| formula | space group | theory | remark | result |
|---|---|---|---|---|
| amorphous Al₀.₉Nd₀.₁O₀.₉₁N₀.₃₉ deposited on GaN | - | r2SCAN | a learned potential made the glass | dielectric layer mass density 3.38 g/cm³; optical dielectric constant of the insulator 3.28 |
| SrSe(100)/LaOF(001) interface | - | r2SCAN+rVV10 with HSE06 band edges | - | VBO (SrSe − LaOF) 2.01 eV; CBO (SrSe − LaOF) -1.45 eV |
| Fe₂B(001)/SiO₂(001) [P4₁2₁2] interface | - | r2SCAN+rVV10 with HSE06 band edges | this method failed a lab check: a barrier's change between two metals on one substrate | Schottky barrier height for electrons 2.55 eV; Schottky barrier height for holes 5.00 eV |
| CuGaO₂(011̄2)/SrHCl(001) junction | - | r2SCAN+rVV10 | - | work of separation per unit area 0.368 J m⁻²; shortest interatomic distance across the interface 2.76 Å; interfacial dipole 0.316 eV |
| Fm-3m Cs2PbCl6(100) on Fm-3m ScN(100) | - | r2SCAN+rVV10 with HSE06 band edges | - | VBO (Cs₂PbCl₆ − ScN) -1.92 eV; CBO (Cs₂PbCl₆ − ScN) -0.416 eV |
| Ir₂P(110)/SnO₂(110) junction | - | r2SCAN+rVV10 | this method failed a lab check: work of separation | work of separation per unit area 1.44 J m⁻² |
| InN(101̄0)/hexagonal BN(0001) interface | - | r2SCAN+rVV10 with HSE06 band edges | - | VBO (InN − BN) 0.997 eV; CBO (InN − BN) -3.84 eV |
| NaNO₃(112̄0)/NaLuS₂(101̄4) interface | - | r2SCAN+rVV10 with HSE06 band edges | - | VBO (NaNO₃ − NaLuS₂) -3.00 eV; CBO (NaNO₃ − NaLuS₂) -1.12 eV |
| Pr₂O₂Se(011̄1)/CuGaS₂(101) interface | - | r2SCAN+rVV10 with HSE06 band edges | 4f levels left out | VBO (Pr₂O₂Se − CuGaS₂) -0.0115 eV; CBO (Pr₂O₂Se − CuGaS₂) 0.807 eV |
| tetragonal BaTiO₃(110)/AuBr(001) interface | - | r2SCAN+rVV10 with HSE06 band edges | - | VBO (BaTiO₃ − AuBr) -0.914 eV; CBO (BaTiO₃ − AuBr) -0.134 eV |
| NiGe(011)/LaS(100) junction | - | r2SCAN+rVV10 | - | work of separation per unit area 1.67 J m⁻²; shortest interatomic distance across the interface 2.84 Å; CPD 2.82 eV |
| CdIn₂GeN₄ | Pmn2₁, No. 31 | HSE06 | - | calculated smallest direct gap 1.40 eV; bandgap calculated with spin–orbit coupling (SOC) 1.40 eV |
| YNi₂(100)/Sr₃BiN(100) junction, coincidence cell 2 | - | r2SCAN+rVV10 | - | shortest interatomic distance across the interface 1.85 Å; interfacial dipole 1.82 eV |
| Au(111)/Ba₅Nb₄O₁₅(0001) junction | - | r2SCAN+rVV10 | - | shortest interatomic distance across the interface 3.06 Å; interfacial dipole 1.66 eV |
| hexagonal BN(0001)/rhombohedral Ga₂O₃(0001) junction | - | r2SCAN+rVV10 | - | work of separation per unit area 0.552 J m⁻²; shortest interatomic distance across the interface 2.53 Å; interfacial dipole -1.44 eV |
| TaRu(101)/PtO₂(100) junction | - | r2SCAN+rVV10 | this method failed a lab check: work of separation | work of separation per unit area 5.18 J m⁻² |